First-principles data

Within PBEsol ΔSCF on r²SCAN+rVV10 geometries, a surface O atom (bonded to H and Si, and to Sn of the adsorbate; donating an H bond to O; level with the adsorbate-free surface's top heavy atom) beside intact adsorbed SnCl2 on (101) face of alpha-cristobalite SiO2 carrying 4.9 hydroxyls per square nanometre as single silanols (surface coverage 0.61 nm⁻²) (remark: its lab check passed, but had no case like this) is found to have a core-level O 1s binding energy (from the vacuum level of the adsorbate-free surface, calibrated to one measured line) of 539.15 eV and a core-level O 1s binding-energy shift (relative to the substrate's own line) of 1.21 eV.
A surface O atom (bonded to 2 Ga, and to Si of the adsorbate; 0.1 Å above the adsorbate-free surface's top heavy atom) beside reacted trisilylamine (split into H8NSi3 (on Ga and O) and H (on Ga)) on bare β-Ga2O3(010) (coverage 0.73 per nm²) was studied in HSE06 ΔSCF on r²SCAN+rVV10 geometries (remark: its lab check passed, but had no case like this; the surface is metastable, as it has a lower form; other products may be lower), where its core-level O 1s binding energy (from the vacuum level of the adsorbate-free surface, calibrated to one measured line) equals 537.58 eV and its core-level O 1s binding-energy shift (relative to the substrate's own line) equals 1.29 eV.
An O atom (bonded to C and Al; accepting an H bond from N) of intact adsorbed AlMe2(OiPr) on β-Si3N4 (0001) covered by 6.0 F and 6.0 NH per square nanometre (surface coverage 0.67 nm⁻²) was studied in r²SCAN ΔSCF on r²SCAN+rVV10 geometries (remark: its lab check passed, but had no case like this; at best metastable, as a reacted form is lower), where its core-level O 1s binding energy (from the vacuum level of the adsorbate-free surface, calibrated to one measured line) equals 535.79 eV.
A surface O atom (bonded to 2 Hf, and to Si of the adsorbate; level with the adsorbate-free surface's top heavy atom) beside intact adsorbed SiH4 on clean m-HfO2(001) (surface coverage 0.95 nm⁻²) was studied in HSE06 ΔSCF on r²SCAN+rVV10 geometries (remark: its lab check passed, but had no case like this; the surface is metastable, as it has a lower form; at best metastable, as a reacted form is lower; a bond of the surface opens), where its core-level O 1s binding energy (from the vacuum level of the adsorbate-free surface, calibrated to one measured line) equals 536.80 eV and its core-level O 1s binding-energy shift (relative to the substrate's own line) equals 0.76 eV.
Within HSE06 ΔSCF on r²SCAN+rVV10 geometries, an O atom (in C5O5W; bonded to C; 1.7 Å above the adsorbate-free surface's top heavy atom; one of 4 alike) of reacted W(CO)6 (split into C5O5W (on Ge) and CO (on Ge)) on pristine p(2×2)-reconstructed Ge(100) with buckled dimers (surface coverage 0.78 nm⁻²) (remark: its lab check passed, but had no case like this; other products may be lower) is found to have a core-level O 1s binding energy (from the vacuum level of the adsorbate-free surface, calibrated to one measured line) of 537.55 eV.
A surface O atom (bonded to 3 Zn, and to In of the adsorbate; 1.7 Å below the adsorbate-free surface's top heavy atom) beside reacted InMe3 (split into C2H6In (on F and O) and CH3 (on Zn)) on fluorinated wurtzite ZnO(10-10), with 11.9 F per nm² (coverage 0.75 per nm²) was studied in HSE06 ΔSCF on r²SCAN+rVV10 geometries (remark: its lab check passed, but had no case like this; the surface is metastable, as it has a lower form; other products may be lower), where its core-level O 1s binding energy (from the vacuum level of the adsorbate-free surface, calibrated to one measured line) equals 537.10 eV and its core-level O 1s binding-energy shift (relative to the substrate's own line) equals -0.14 eV.
Within HSE06 ΔSCF on r²SCAN+rVV10 geometries, a surface O atom (bonded to 2 Zr, and to Si of the adsorbate; 0.1 Å below the adsorbate-free surface's top heavy atom) beside the adsorbed product of the step O-H* + SiH(NMe2)3 → O-SiH(NMe2)2* + HNMe2 on hydroxylated monoclinic ZrO2(-111) surface (4.5 bridging OH/nm²) (surface coverage 0.75 nm⁻²) (remark: its lab check passed, but had no case like this; the product may have lower forms) is found to have a core-level O 1s binding energy (from the vacuum level of the adsorbate-free surface, calibrated to one measured line) of 535.22 eV and a core-level O 1s binding-energy shift (relative to the substrate's own line) of 0.59 eV.
Within r²SCAN ΔSCF on r²SCAN+rVV10 geometries, an O atom (bonded to C and Al, and to Si of the surface) of intact adsorbed AlMe2(OiPr) on F/Si(100)-(2×1) (1 ML, one F per dimer atom) (surface coverage 0.85 nm⁻²) (remark: its lab check passed, but had no case like this; at best metastable, as a reacted form is lower) is found to have a core-level O 1s binding energy (from the vacuum level of the adsorbate-free surface, calibrated to one measured line) of 538.88 eV.